compound; system; functional; remark; net Al GPC at 300 °C [atoms/nm²]; net Ni GPC at 300 °C [atoms/nm²]
thermal ALD of NiAl on Al-terminated NiAl(100) using Ni(iPr-amd)2 followed by Al(CH3)3; doses: 10 Pa for 2 s then 100 Pa for 10 s, with 5 s purges, iPr-amd: N,N'-diisopropylacetamidinate; a mean-field microkinetic model on rev-vdW-DF2 (worse than guessing on published processes); "this model missed its lab check; the model has no sink for the precursor's carbon, so any that stays limits growth; no growth of NiAl, with solid C favoured; that may be false, as this functional puts deposition too far uphill; not yet steady"; 0.037; 0.00